DFT results

DFT (PBEsol) gives TaSbO5 (Pm) an orientationally averaged effective hole mass (harmonic average) of 1.973 m₀, a shear modulus (VRH average) of 68.09 GPa, an E_VRH of 181.5 GPa, a VRH Poisson's ratio of 0.333 and a longitudinal sound velocity vl (polycrystalline) of 6.414 km s⁻¹.
PET-OMat-S (machine-learned potential) predicts that Pt5RuGe2Si (Pm) (+2% biaxial strain in the (100) plane) has a volume per atom of 15.6 Å³ per atom.